Calculated properties

Formula  Symmetry  Case  Functional  Remark  Result
3R-WS2  R3m  +4.5% shear strain between [11-20] and [0001]  GFN1-xTB (tight binding)  doubtful: it relaxed to a cell whose proportions differ from the given one's by over 8%  lowest ω$_{opt}$(Γ) (< 0 if imaginary) 308.9 cm^-1
Pt2Mo-type MoNi$_2$  -  (001)-plane biaxial strain: -4.5%, cell clamped out of plane  DFT (PBEsol)  -  lowest ω$_{opt}$(Γ) (< 0 if imaginary) 193.9 cm^-1
PbMg4Se5  Imm2  -  r2SCAN meta-GGA  -  lowest ω$_{opt}$(Γ) (< 0 if imaginary) 28.59 cm^-1; orientationally averaged electronic relative permittivity ε$_r$,∞ 4.985; isotropically averaged refractive index n(λ → ∞) 2.233
NbCuNi$_6$  #65  under an applied pressure of 4 GPa  r2SCAN meta-GGA  -  lowest ω$_{opt}$(Γ) (< 0 if imaginary) 92.07 cm^-1
CoCuAl  #107  uniaxial ε_[110] = -3.6%, ε$_⊥$ = 0  DFT (PBEsol)  -  lowest ω$_{opt}$(Γ) (< 0 if imaginary) 208.9 cm^-1
MgScPtCu  #216  -  optPBE-vdW  -  lowest ω$_{opt}$(Γ) (< 0 if imaginary) 89.94 cm^-1
chlorine monofluoride  #14  under an applied pressure of 6 GPa  DFT-LDA  -  lowest ω$_{opt}$(Γ) (< 0 if imaginary) 87.16 cm^-1
Mg$_2$GeSe$_4$  #227  under an applied pressure of 1.5 GPa  DFT (PBEsol)  -  lowest ω$_{opt}$(Γ) (< 0 if imaginary) 49.16 cm^-1
K$_2$NaAg$_3$Sb$_2$  #166  -  r2SCAN meta-GGA  -  lowest ω$_{opt}$(Γ) (< 0 if imaginary) 19.27 cm^-1; orientationally averaged electronic relative permittivity ε$_r$,∞ 8.822; isotropically averaged refractive index n(λ → ∞) 2.970
SnGe$_5$  #44  -  SevenNet-0 (machine-learned potential)  -  lowest ω$_{opt}$(Γ) (< 0 if imaginary) 50.53 cm^-1
CaMg$_3$H$_4$As$_4$  #3  -  MACE-MPA-0 (machine-learned potential)  -  lowest ω$_{opt}$(Γ) (< 0 if imaginary) 54.00 cm^-1
Cd$_3$Pt$_4$Zn  #139  -  DFT (PBEsol)  -  lowest ω$_{opt}$(Γ) (< 0 if imaginary) 70.54 cm^-1
sodium hexafluorotantalate  #225  -  DFT (PBEsol)  -  lowest ω$_{opt}$(Γ) (< 0 if imaginary) 21.63 cm^-1; orientationally averaged electronic relative permittivity ε$_r$,∞ 1.850; isotropically averaged refractive index n(λ → ∞) 1.360; birefringence (n$_e$ − n$_o$) 0.000
LaLuAg$_2$Cu$_2$Zn$_6$  #44  -  DFT (PBEsol)  -  lowest ω$_{opt}$(Γ) (< 0 if imaginary) 54.60 cm^-1
Pb5SSe3Te  R3m  -  DFT (PBEsol)  -  lowest ω$_{opt}$(Γ) (< 0 if imaginary) 32.02 cm^-1; mean κ$_{lat}$ (T = 300 K) 1.214 W m-1 K-1; lattice thermal conductivity perpendicular to the c axis at 300 K 1.209 W m-1 K-1; phonon thermal conductivity along the c-axis at 300 K 1.223 W m-1 K-1; directionally averaged lattice thermal conductivity at 300 K without isotope scattering 1.215 W m-1 K-1
Al2BiSbTe4  P2/m  at 1 GPa  DFT (PBEsol)  -  lowest ω$_{opt}$(Γ) (< 0 if imaginary) -31.33 cm^-1
MgIn2GeN4  I-42m  on the lattice of MgIn2SnN4  r2SCAN meta-GGA  -  lowest ω$_{opt}$(Γ) (< 0 if imaginary) 134.7 cm^-1
Si4GeSn3  Cmm2  +3% biaxial strain in the (001) plane  PET-MAD-S 1.6 (machine-learned potential)  -  lowest ω$_{opt}$(Γ) (< 0 if imaginary) 67.89 cm^-1
GaAl$_2$N$_3$  #139  -  r2SCAN meta-GGA  -  lowest ω$_{opt}$(Γ) (< 0 if imaginary) 199.9 cm^-1; mean κ$_{lat}$ (T = 300 K) 28.80 W m-1 K-1; lattice thermal conductivity perpendicular to the c axis at 300 K 32.40 W m-1 K-1; directionally averaged lattice thermal conductivity at 300 K without isotope scattering 29.02 W m-1 K-1
HfS3  P21/m  +1.8% shear strain between [100] and [010]  HSE06+D3  -  lowest ω$_{opt}$(Γ) (< 0 if imaginary) 70.04 cm^-1
ScAl$_5$N$_6$  #115  -  r2SCAN meta-GGA  -  lowest ω$_{opt}$(Γ) (< 0 if imaginary) 127.8 cm^-1; mean κ$_{lat}$ (T = 300 K) 110.7 W m-1 K-1; lattice thermal conductivity perpendicular to the c axis at 300 K 141.8 W m-1 K-1; phonon thermal conductivity along the c-axis at 300 K 48.69 W m-1 K-1; directionally averaged lattice thermal conductivity at 300 K without isotope scattering 110.8 W m-1 K-1
FeB-type hafnium monosilicide  -  under biaxial strain of +1% in the (100) plane  MACE-MPA-0 (machine-learned potential)  -  lowest ω$_{opt}$(Γ) (< 0 if imaginary) 85.99 cm^-1
dimanganese boride  #140  under biaxial strain of -1% in the (100) plane  HSE06 hybrid DFT  -  lowest ω$_{opt}$(Γ) (< 0 if imaginary) 54.80 cm^-1
V$_3$In  #223  -  DFT (PBEsol)  -  lowest ω$_{opt}$(Γ) (< 0 if imaginary) 78.15 cm^-1